First-principles data

With PW91, we obtain for W3Re [#10] an energy of formation of 0.05 eV/atom.
Calculations on ZnCdTe2 [#115] with PBEsol yield an energy of formation of -0.38 eV/atom.
With vdW-DF-cx, we obtain for a freestanding sheet of Bi2SeTe2 (remark: doubtful: it includes the strain energy of another functional's geometry) an energy of formation of -0.25 eV/atom.
Calculations on SnPbGeSi [P-4m2] (4 + 4 superlattice) with SevenNet-0 (machine-learned potential) yield an energy of formation of 0.27 eV/atom.